| crystal | symmetry | case | method | remark | nuclear quadrupole coupling constant of ¹⁷O [MHz] | Voronoi spin population of the atom [electrons] |
|---|---|---|---|---|---|---|
| alpha-Al₂O₃ | R-3c | defect pair of O-site C and Al-site Mg, charge -1, spin 1, about C1 symmetry, nucleus: O with 4 Al at 1.85 to 1.97 Å, 2.69 Å from the atom with the most spin | r2SCAN on HSE06 geometries | - | 2.09 | 0.044 |
| monoclinic HfO2 | P21/c | N on O's site next to Sc on Hf's site, charge +1, spin 1/2, on the O site with 3 Hf at a mean 2.08 Å, about C1 symmetry, nucleus: O with 3 Hf at 2.05 to 2.11 Å, 2.72 Å from the atom with the most spin | r2SCAN on HSE06 geometries | - | -0.78 | 0.031 |
| hexagonal La2O3 | P-3m1 | Zn on La's site, charge 0, spin 1/2, about Cs symmetry, nucleus: O with 4 La at 2.38 to 2.46 Å, 2.97 Å from the atom with the most spin, mean of 2 alike | r2SCAN on HSE06 geometries | a lower, rearranged state exists | -0.79 | 0.030 |
| periclase (MgO) | - | defect pair of Mg-site Ga and a vacant Mg site, charge 0, spin 1/2, about Cs symmetry, nucleus: O with 6 Mg at 2.08 to 2.14 Å, 2.94 Å from the atom with the most spin, mean of 2 alike | r2SCAN on HSE06 geometries | HSE06, which gave the structure, may spread the hole too far | -0.68 | 0.032 |